Calculated properties

BEEF-vdW on rescaled rev-vdW-DF2 geometries gives a single N-for-Mo substitution 0.1 Å deep in the Mo/Si-terminated (110) slab of tetragonal MoSi2 (relaxed N position: off-site) (remark: the same calculation in rev-vdW-DF2 missed its lab check on pure metals; metastable, as the impurity lies over 1 eV lower away from the site) a substitution energy (N taken from gaseous NH3 minus 3/2 H2, Mo returned to solid Mo) of 2.33 eV and a segregation energy (from the like site 4.6 Å deep, negative if this site is favored) of -2.97 eV. RPBE on rescaled rev-vdW-DF2 geometries predicts that substitutional Ga on one Al site 1.1 Å below the Al-terminated Al3Ti(110) surface (remark: the same calculation in rev-vdW-DF2 missed its lab check on pure metals) has a substitution energy (Ga taken from gaseous GaH3 minus 3/2 H2, Al returned to solid Al) of -1.21 eV and a segregation energy (from the like site 4.0 Å deep, negative if this site is favored) of -0.02 eV. BEEF-vdW on rescaled rev-vdW-DF2 geometries predicts that C-doped stepped Rh(211) (one substitutional dopant in the top plane) (relaxed C position: off-site) (remark: the same calculation in rev-vdW-DF2 missed its lab check on pure metals) has a substitution energy (C taken from gaseous CH4 minus 2 H2, Rh returned to solid Rh) of 1.51 eV and a segregation energy (from the like site 4.5 Å deep, negative if this site is favored) of -1.95 eV. BEEF-vdW on rescaled rev-vdW-DF2 geometries predicts that Hf_Sc in Al3Sc(111) (Al/Sc-terminated, site depth 2.6 Å) (remark: the same calculation in rev-vdW-DF2 missed its lab check on pure metals) has a substitution energy (Hf taken from solid Hf, Sc returned to solid Sc) of 0.13 eV and a segregation energy (from the like site 4.9 Å deep, negative if this site is favored) of -0.01 eV. r²SCAN+rVV10 on rescaled rev-vdW-DF2 geometries predicts that one I atom filling a monovacancy 1.8 Å beneath the Cu(100) surface (remark: the same calculation in rev-vdW-DF2 missed its lab check on pure metals; metastable, as the impurity lies over 1 eV lower away from the site) has a substitution energy (I taken from gaseous HI minus ½ H2, Cu returned to solid Cu) of 2.82 eV and a segregation energy (from the like site 5.4 Å deep, negative if this site is favored) of 0.15 eV. PBEsol on r²SCAN geometries gives Mo_Ti substitutional defect in amorphous TiSi (mean across local environments, one per site) (remark: not checked against measurements; a learned potential made the glass) a substitution energy (against bulk Mo and bulk Ti) of 0.78 eV. r²SCAN+rVV10 on rescaled rev-vdW-DF2 geometries predicts that one N atom filling a single Pt vacancy 4.0 Å beneath the Si-terminated (011) facet of PtSi (shortest axis b, longest axis c, nitrogen relaxes out of the lattice site) (remark: the same calculation in rev-vdW-DF2 missed its lab check on pure metals) has a substitution energy (N taken from gaseous NH3 minus 3/2 H2, Pt returned to solid Pt) of 2.23 eV. BEEF-vdW on rescaled rev-vdW-DF2 geometries gives H_Si in NiSi(111) (Ni/Si-terminated, site depth 2.5 Å) (axes b < a < c, H sits at the side of the vacancy, whose formation is included) (remark: the same calculation in rev-vdW-DF2 missed its lab check on pure metals) a substitution energy (H taken from gaseous ½ H2, Si returned to solid Si) of 1.85 eV and a segregation energy (from the like site 4.9 Å deep, negative if this site is favored) of 0.18 eV.